Computed values

With TASK, we obtain for barium diselenide (space group #194) a calculated excess of the least direct gap over the band gap in TASK of 0.06 eV.
With TASK, we obtain for AgNbO3 (space group Pbcm) a calculated excess of the least direct gap over the band gap in TASK of 0.03 eV.
With TASK, we obtain for chalcopyrite magnesium silicon phosphide a calculated excess of the least direct gap over the band gap in TASK of 0.00 eV.
With TASK, we obtain for ZrSnO3 (space group R3m) a calculated excess of the least direct gap over the band gap in TASK of 0.00 eV.
With TASK, we obtain for MgAg2GeO4 (space group #82) a calculated excess of the least direct gap over the band gap in TASK of 0.17 eV.
With TASK, we obtain for pyrite-type SnO2 (space group Pa-3) a calculated excess of the least direct gap over the band gap in TASK of 0.10 eV.
Calculations on In6BeAs4Se4 (space group #111) with TASK yield a calculated excess of the least direct gap over the band gap in TASK of 0.00 eV.
Calculations on the silver mercury gallium sulfide AgHg2GaS4 (space group #121) with TASK yield a calculated excess of the least direct gap over the band gap in TASK of 0.00 eV.